Calculated properties

formula & space group & system & functional & remark & result & observed \\
\hline
beta-Ge3N4 & P63/m & +2.25% uniaxial strain along [1-100], other dimensions held & GGA-PBE & - & energy relative to the unstrained cell 5.147 meV/atom; uniaxial stress, positive in tension 5.619 GPa & - \\
ZnGeO3 & C2/m & - & GGA-PBE & - & mean distance from the Ge site to its 6 nearest neighbours 1.959 Å & - \\
HfZrSn2O8 & P2 & - & r²SCAN & doubtful & hole mass (harmonic mean over directions) 2.413 m_e & - \\
LaTeF & P4/nmm, #129 & - & GGA-PBEsol & - & hole mass (harmonic mean over directions) 0.378 m_e; shear modulus (Hill average) 38.19 GPa; Young's modulus (Hill average) 98.12 GPa; elastic constant C11 118.5 GPa; elastic constant C12 56.82 GPa & - \\
Ga$_2$CuLiS$_4$ & C2, #5 & - & PET-OMat-S (machine-learned potential) & - & volume 19.6 Å³/atom & - \\
AlCuAg$_2$ & Pmm2, #25 & - & r²SCAN & - & density of states within about 0.2 eV of the Fermi level 0.305 states/eV per atom & - \\
GaS (gallium(II) sulfide) & - & ultrathin sheet & GGA-PBE & without LO-TO splitting & highest zone-center phonon frequency 358 cm-1 & - \\
LiMg2 & P-3m1 & +2.25% uniaxial strain along [11-20] & r²SCAN & - & theoretical band gap 0.00 eV & - \\
TaLi$_7$O$_6$ & R3, #146 & - & PET-OMAD-S (machine-learned potential) & - & bulk modulus 97 GPa & - \\
CsInSn2O6 & P4/mmm & - & GGA-PBE & doubtful & density of states within about 0.2 eV of the Fermi level 0.056 states/eV per atom & - \\
SnTiSi$_2$O$_8$ & Pm, #6 & - & r²SCAN & - & theoretical band gap 1.99 eV & - \\
CoTiSi & P$\bar{6}$2m, #189 & ε_[1$\bar{1}$00] = -2%, uniaxial & PET-OMat-S (machine-learned potential) & - & energy relative to the unstrained cell 3.693 meV/atom; uniaxial stress, positive in tension -4.506 GPa & - \\
hessite (silver telluride) & - & - & GGA-PBE & - & shortest distance from Ag to its first shell of neighbours 2.868 Å; longest distance from Ag to its first shell of neighbours 3.188 Å & - \\
RuPbO$_2$S & P4/mmm, #123 & - & GGA-PBE & doubtful & net magnetic moment 0.05 μB/atom & - \\
LiBiO3 & R-3c & - & GGA-PBEsol & - & shear modulus (Hill average) 64.22 GPa; Young's modulus (Hill average) 162.6 GPa; elastic constant C11 206.5 GPa; elastic constant C12 76.25 GPa; elastic constant C13 79.23 GPa & - \\
Ni$_3$Co$_3$Mn$_2$ & P4mm, #99 & - & SevenNet-0 (machine-learned potential) & - & elastic constant C44 65.52 GPa; Poisson's ratio (Hill average) 0.302; longitudinal speed of sound in a polycrystal 4.456 km/s; transverse speed of sound in a polycrystal 2.373 km/s; elastic Debye temperature 353.0 K & - \\
MoWSe$_3$Te & P3m1, #156 & - & PBE+D3(BJ) & doubtful & mean electron effective mass 0.78 m_e & - \\
GeZrO$_3$ & Amm2, #38 & - & PBE+U & - & volume 14.6 Å³/atom & - \\
W$_2$CdMgO$_6$ & R3, #146 & - & GGA-PBE & - & volume 11.8 Å³/atom & - \\
Mo$_3$WS$_4$Se$_4$ & P3m1, #156 & ε_[11$\bar{2}$0] = -3%, uniaxial & PBE+D3(BJ) & - & mean transverse strain 0.511 % & - \\
ZnMg$_2$O$_3$ & I4/mmm, #139 & - & PBE0@PBE & - & theoretical smallest direct gap 5.779 eV & - \\
Sn$_4$Pt$_3$PdTi$_4$ & P$\bar{4}$3m, #215 & same cell size and shape as Ti$_4$PdPt$_3$Ge$_4$ & GGA-PBEsol & doubtful & static dielectric constant 22.6 & - \\
ZrSiO4 & Cmmm & - & GGA-PBE & - & static dielectric constant 33.5 & ZrSiO4 (zircon, I41/amd): static permittivity 12 (ceramic, approximate value) \\
SnMn$_3$ & P6$_3$/mmc, #194 & biaxial ε$_∥$ = +0.5%, (0001) plane & GGA-PBEsol & - & lattice constant a 5.394 Å; lattice constant c 4.237 Å; density 8.820 g/cm³; mean distance to the nearest neighbour 2.501 Å; shortest distance from Mn to its first shell of neighbours 2.435 Å; longest distance from Mn to its first shell of neighbours 2.960 Å & - \\